Q: What does PET-OMat-S (machine-learned potential) give for Ti2Mo2VN5 [I4mm, No. 107]?
A: The frequency of the lowest Γ-point optical mode (negative values denote imaginary frequencies) is -117.9 cm^-1.

Q: What does MACE-MPA-0 (machine-learned potential) give for CdHgSTe [R3m, No. 160]?
A: The frequency of the lowest Γ-point optical mode (negative values denote imaginary frequencies) is 22.95 cm^-1.

Q: What does PET-MAD-S 1.6+D3(BJ) (machine-learned potential) give for a nanosheet of WSTe (+0.5% equibiaxial in-plane strain)?
A: The frequency of the lowest Γ-point optical mode (negative values denote imaginary frequencies) is 149.6 cm^-1.

Q: What does GGA-PBE give for HfSiC2 [R3m] (+2.25% biaxial strain in the (0001) plane)?
A: The frequency of the lowest Γ-point optical mode (negative values denote imaginary frequencies) is 141.0 cm^-1, the average high-frequency dielectric constant is 11.47 and the isotropically averaged refractive index n(λ → ∞) is 3.387.